Calculated properties

TaMo5 (P-1) by PET-MAD-S 1.6 (machine-learned potential) => average volume per atom 16.1 Å³ per atom
NbCuZn (Cmcm) by DFT-PBEsol => B_0 169 GPa
La2PdIrAl4 (Amm2) by BEEF-vdW => average volume per atom 21.3 Å³ per atom
RuRh4Al5 (P4/mmm) by DFT-HSE06 => B_0 219 GPa
1T-MoTe2 by DFT-HSE06 => density of states within about 0.2 eV of the Fermi energy 0.274 states/eV per atom, Fermi velocity averaged over the Fermi surface 4.054 10⁵ m/s
wolframite-type MgMoO4, -3.6% biaxial strain in the (001) plane, other dimensions held by DFT-PBEsol => ε_s 14.8 [expt.: unstrained MgMoO4 (C2/m): static permittivity 7.07 (ceramic, microwave frequency)]
ordered GeS0.5Te0.5 (Cm) by DFT (LDA) => theoretical electronic band gap 0.39 eV
KMgPCl6 (P312) by vdW-DF3-opt1 => average volume per atom 26.0 Å³ per atom
GePTe3 (R-3), -3% biaxial strain in the (0001) plane by rVV10 (remark: without LO-TO splitting) => highest-frequency Γ mode without LO–TO splitting 268 1/cm
Cs4Au2HCl (P2/m) by PET-OMat-S (machine-learned potential) => G_Hill 4.88 GPa, Hill Young's modulus E_H 12.43 GPa, VRH Poisson's ratio 0.274, isotropic aggregate V_P 1.887 km/s, transverse elastic wave velocity in the polycrystal 1.053 km/s, Θ_D (elastic) 97.86 K
Fr2Na3Cl5 (C2/m) by DFT-HSE06 => formation energy -1.94 eV atom⁻¹
Ni3AgN (Pm-3m), -3% biaxial strain in the (001) plane by PET-OMat-S (machine-learned potential) => strain energy 20.93 meV per atom, mean in-plane stress σ_∥ (positive = tensile) -10.77 GPa